DFT (LDA) gives PbTiO4 (No. 65) (fixed PbGeO4 cell) (remark: doubtful) a calculated energy band gap of 1.1 eV.

GLLB-SC predicts that ordered Si0.5Ge0.5 (No. 8) ((010) plane strained biaxially by -2%) has a calculated lowest direct bandgap of 0.730 eV.

DFT (LDA) gives W3NbS8 (No. 187) an electronic density of states near the Fermi level (within about 0.4 eV) of 0.188 states/eV per atom.

SevenNet-0+D3(BJ) (machine-learned potential) gives HfZrTi2S8 (No. 35) an atomic volume of 21 Å3/atom.

DFT (LDA) predicts that PbSi7C8 (No. 156) (12 GPa) has a unit-cell parameter a of 3.083 angstrom, a lattice parameter c of 20.37 angstrom, a density of 4.951 g/cm³, a ⟨dNN⟩ of 1.859 angstrom, a d_min(C–first shell) of 1.793 angstrom and a maximum first-shell bond length around carbon of 1.881 angstrom.

DFT-PBEsol predicts that a 2D sheet of AlIn4GaTe6 (remark: doubtful) has a conduction band minimum below the vacuum level of 4.0 eV.

PBE+D3(BJ) predicts that Ga3P2As (No. 44) has a G_VRH of 50.18 GPa, a Young's modulus (Voigt–Reuss–Hill average) of 124.1 GPa, an isotropic Poisson ratio (VRH) of 0.237, a Vickers hardness (empirical model) of 7.577 GPa and a polycrystalline longitudinal sound velocity of 5.674 km s⁻¹.

rVV10 predicts that WMo3Te8 (P-6m2) has a C33 of 49.90 GPa, a C44 of 16.52 GPa and an isotropic Poisson ratio (VRH) of 0.226.